Computed values

formula & system & method & remark & adsorption energy of the reacted state relative to the gas-phase molecule (negative if exothermic) [eV] \\
\hline
Ta(NtBu)(NEt2)3 adsorbed on Si(100)-(2×1), with one OH and one H on each dimer, and every OH on the same side of the row & coverage 0.42 per nm², reacted: TaC16H40N4 (with H from the surface, on O) & RPBE-D3//r2SCAN+rVV10 & not checked against measurements; other products may be lower & -1.82 \\
SiBr$_{4}$ on hydroxylated monoclinic HfO$_{2}$($\bar{1}$11) with 2.3 terminal and 2.3 bridging OH per nm² & coverage 0.76 per nm², reacted: split into SiBr3 (on Hf and O) and Br (on Hf), 1 Br-Si bond opened & RPBE-D3//r2SCAN+rVV10 & not checked against measurements; other products may be lower & -2.01 \\
GaMe adsorbed on α-cristobalite SiO2(101) with 4.9 single silanols per nm² & coverage 0.61 per nm², reacted: split into GaOH (with OH from the surface, unbound) and CH3 (on Si), 1 Ga-C bond opened & r2SCAN+rVV10 & this method missed its lab check; other products may be lower & -1.11 \\